Calculated properties

ScTiPd₂ (space group P4/mmm) / DFT (LDA) / density of electronic states g(E) within roughly 0.4 eV on either side of the Fermi level 1.171 states/eV per atom
Sc₄SiTe₃ (space group I4/mmm), antimony-on-silicon substitution, 1 of 4 replaced / DFT (r2SCAN) / density of electronic states g(E) within roughly 0.4 eV on either side of the Fermi level 0.487 states/eV per atom
WTi2IrO8 (space group Cmm2), neutral Ti vacancy (site 2 of 2), 24-atom cell / optB88-vdW / density of electronic states g(E) within roughly 0.4 eV on either side of the Fermi level 0.380 states/eV per atom
Nb₂C (space group P-3m1) / optB88-vdW / density of electronic states g(E) within roughly 0.4 eV on either side of the Fermi level 0.541 states/eV per atom
Y₄PtAl₃ (space group Pmm2) / DFT-PBEsol / density of electronic states g(E) within roughly 0.4 eV on either side of the Fermi level 0.854 states/eV per atom
LaRh₃In₄ (space group Im-3m) / HISS / density of electronic states g(E) within roughly 0.4 eV on either side of the Fermi level 0.683 states/eV per atom
PdNi₂Ge₄ (space group R-3m) / MS1 / density of electronic states g(E) within roughly 0.4 eV on either side of the Fermi level 0.342 states/eV per atom
Fe4PtNi (space group P2/m) / DFT-PBEsol / density of electronic states g(E) within roughly 0.4 eV on either side of the Fermi level 1.042 states/eV per atom / spin polarization near the Fermi level -12.17 % / maximum site-projected spin moment 2.575 μ_B
TiPdNi₄ (space group F-43m) / DFT (LDA) / density of electronic states g(E) within roughly 0.4 eV on either side of the Fermi level 1.154 states/eV per atom
LaZnGe (space group Cmcm) / MGGAC / density of electronic states g(E) within roughly 0.4 eV on either side of the Fermi level 0.561 states/eV per atom
MnAuCu₆ (space group P-6m2), neutral copper-site vacancy (site 1 of 2), cell size N_atoms = 24 / DFT-PBEsol (remark: not the ground state) / density of electronic states g(E) within roughly 0.4 eV on either side of the Fermi level 0.450 states/eV per atom / spin polarization near the Fermi level -30.71 % / M_tot per cell 11.72 μ_B / maximum site-projected spin moment 3.765 μ_B
Sc₆SiS₅ (space group C2/m), indium-on-silicon substitution, 1 of 4 replaced / r2SCAN+SOC / density of electronic states g(E) within roughly 0.4 eV on either side of the Fermi level 0.432 states/eV per atom
Si₅C (space group P2/m) / DFT (r2SCAN) / density of electronic states g(E) within roughly 0.4 eV on either side of the Fermi level 0.087 states/eV per atom
AgSn₄ (space group Ccce) / hybrid DFT (HSE06) / density of electronic states g(E) within roughly 0.4 eV on either side of the Fermi level 0.407 states/eV per atom
SnPt3Se8 (space group P-3m1), neutral Se vacancy (site 1 of 4), 36-atom cell / HSE06+D3(BJ) / density of electronic states g(E) within roughly 0.4 eV on either side of the Fermi level 0.173 states/eV per atom
Zr2Pd2Cu2GaAl (space group P-4m2) / DFT-PBEsol / density of electronic states g(E) within roughly 0.4 eV on either side of the Fermi level 0.412 states/eV per atom